ordered Sn0.5Si0.25Ge0.25Se0.5S1.5, 2D form
functional: PBEsol+D3(BJ)
ΔE_mix vs. isostructural 2D Sn2SiGeSe8 and 2D Sn2SiGeS8: 0.662 meV per atom

Sn2SiGeSe4S4, sheet
functional: DFT (LDA)
remark: doubtful: it includes the strain energy of another functional's geometry
ΔE_mix vs. isostructural 2D Sn2SiGeSe8 and 2D Sn2SiGeS8: -1.919 meV per atom